Computed values

Pt2AuAl in #123, on the lattice of Pt2CuAl; DFT (PBEsol); electronic density of states near the Fermi level (within about 0.2 eV) 0.210 states/eV per atom
Cu3Au-type Pt3In; r²SCAN+rVV10; electronic density of states near the Fermi level (within about 0.2 eV) 0.728 states/eV per atom; average band velocity magnitude at EF 4.136 10⁵ m/s
SnPbSi in #44, on the lattice of SnGeSi; HSE12s; electronic density of states near the Fermi level (within about 0.2 eV) 0.089 states/eV per atom
Mo6Sn2O in #164; DFT-LDA; electronic density of states near the Fermi level (within about 0.2 eV) 0.667 states/eV per atom
molybdenum (Mo), -1.5% uniaxial strain along [001]; HSE06 hybrid DFT; electronic density of states near the Fermi level (within about 0.2 eV) 0.445 states/eV per atom; average band velocity magnitude at EF 9.719 10⁵ m/s
Y3Au2In in #123; r2SCAN meta-GGA; electronic density of states near the Fermi level (within about 0.2 eV) 0.563 states/eV per atom
SrPtZn in #194, on the lattice of BaPtZn; DFT (PBEsol) (remark: doubtful); electronic density of states near the Fermi level (within about 0.2 eV) 0.412 states/eV per atom
HfNb2Mn in #71; r²SCAN+rVV10; electronic density of states near the Fermi level (within about 0.2 eV) 0.750 states/eV per atom; average band velocity magnitude at EF 4.133 10⁵ m/s
Ti3N in #182; TM (remark: doubtful: the average over energy may be far from the value at the Fermi level itself, and can even change the other way); electronic density of states near the Fermi level (within about 0.2 eV) 0.539 states/eV per atom
MnCuSe2 in #115; HSE06 hybrid DFT; electronic density of states near the Fermi level (within about 0.2 eV) 0.304 states/eV per atom; spin polarisation of the electronic states near the Fermi level 100 %; maximum atom-resolved spin moment 4.254 μB
NiAu2Si in I4/mmm; vdW-DF3-opt2; electronic density of states near the Fermi level (within about 0.2 eV) 0.566 states/eV per atom; average band velocity magnitude at EF 5.308 10⁵ m/s
SrTaN2 in R-3m; HSE06 hybrid DFT; electronic density of states near the Fermi level (within about 0.2 eV) 0.275 states/eV per atom; average band velocity magnitude at EF 6.816 10⁵ m/s
Co7Al2 in #164; OFR2; electronic density of states near the Fermi level (within about 0.2 eV) 1.002 states/eV per atom; spin polarisation of the electronic states near the Fermi level -68.46 %; maximum atom-resolved spin moment 1.712 μB
ordered WGe0.5Si1.5 in #8; DFT (PBEsol); electronic density of states near the Fermi level (within about 0.2 eV) 0.111 states/eV per atom; arithmetic mean of the Voigt and Reuss shear moduli 187.8 GPa; E_Hill 439.3 GPa; intraband plasma frequency ωp (isotropic average) 2.776 eV; ⟨ρλ⟩ (orientational average) 44.57 10⁻¹⁶ Ω m²; ν_VRH 0.170
Ag2In in Cmcm, -1.5% biaxial strain in the (001) plane; DFT (PBEsol); electronic density of states near the Fermi level (within about 0.2 eV) 0.288 states/eV per atom; E(ε) − E(0) 3.330 meV/atom; average of the two in-plane principal stresses (tension taken as positive) -1.969 GPa
tin triphosphide (SnP3) in #25; vdW-DF3-opt2; electronic density of states near the Fermi level (within about 0.2 eV) 0.410 states/eV per atom
IrPdO4 in #65, +2.25% biaxial strain in the (001) plane; r2SCAN meta-GGA; electronic density of states near the Fermi level (within about 0.2 eV) 0.342 states/eV per atom; spin polarisation of the electronic states near the Fermi level -0.89 %; maximum atom-resolved spin moment 0.515 μB; E(ε) − E(0) 11.62 meV/atom; average of the two in-plane principal stresses (tension taken as positive) 7.327 GPa
LuZrN2 in #166; r2SCAN meta-GGA; electronic density of states near the Fermi level (within about 0.2 eV) 0.233 states/eV per atom; average band velocity magnitude at EF 8.360 10⁵ m/s; intraband plasma frequency ωp (isotropic average) 6.382 eV; ab-plane unscreened plasma frequency 6.461 eV; c-axis unscreened plasma energy 6.220 eV; ⟨ρλ⟩ (orientational average) 11.18 10⁻¹⁶ Ω m²
MoPt2 in #71, -1.5% uniaxial strain along [100]; r2SCAN meta-GGA; electronic density of states near the Fermi level (within about 0.2 eV) 0.593 states/eV per atom; average band velocity magnitude at EF 5.456 10⁵ m/s; E(ε) − E(0) 4.131 meV/atom; uniaxial tensile stress (negative in compression) -6.194 GPa
Mg3Sr in Fm-3m; vdW-DF-cx (remark: doubtful: the k-mesh, or the interpolation on it, may be too coarse); electronic density of states near the Fermi level (within about 0.2 eV) 0.672 states/eV per atom; average band velocity magnitude at EF 5.303 10⁵ m/s
SrHg2Si2 in #139; r2SCAN meta-GGA; electronic density of states near the Fermi level (within about 0.2 eV) 0.326 states/eV per atom
Ga3P2Bi in #156, on the lattice of Ga3P2Sb; LAK; electronic density of states near the Fermi level (within about 0.2 eV) 0.064 states/eV per atom
TiCu5Sb in #123; HSE06 hybrid DFT; electronic density of states near the Fermi level (within about 0.2 eV) 0.559 states/eV per atom
WTi3C4 in #25; r2SCAN meta-GGA; electronic density of states near the Fermi level (within about 0.2 eV) 0.701 states/eV per atom